Calculated properties

crystal	functional	remark	result
HfF3 + GeH3F abstraction channel of the gas-phase HfF4 + GeH3 reaction	ωB97M-V//ωB97X-D3(BJ)	this method missed its lab check on activation energies; the saddle lies below the separated products; strong spin-orbit coupling is left out	activation enthalpy at 298 K relative to the separated reactants on the doublet surface 90.6 kJ/mol
the gas-phase ligand exchange SiCl(CH3)3 + GeH4 → SiHCl(CH3)2 + GeH3CH3	CCSD(T)//ωB97X-D3(BJ)	not checked against measurements; its basis overbinds saddles with such heavy atoms, so the barrier is probably too low	H(TS) − H(separated reactants) at 298 K on the singlet (S = 0) surface 319.9 kJ/mol